Simulation summary

Compound & Symmetry & Theory & Remark & Highest zone-center phonon frequency [cm-1] \\
\hline
orthorhombic Pb3HgSeTe3 & Amm2, no. 38 & DFT (PBEsol) & without LO-TO splitting & 142 \\